DFT results

| compound | symmetry | case | functional | remark | result |
|---|---|---|---|---|---|
| SrVSb2 | #166 | - | MACE-MPA-0 (machine-learned potential) | doubtful: it relaxed to a cell whose proportions differ from the given one's by over 8% | ΔH_f -0.38 eV per atom |
| Ca3Ga4Si2 | #12 | -2% uniaxial deformation along [100] | LDA | - | electronic DOS in a window of about ±0.2 eV centered on the Fermi energy 0.302 states/eV per atom |